## H interstitial defect in amorphous InGaZnO4, cooling rate = 270 K/ps, sample #7, 168 atoms
r2SCAN results
remark: a learned potential made the glass; the activation energy is too high, to judge by measurements
long-range migration barrier from the deepest site (charge +1): 1.34 eV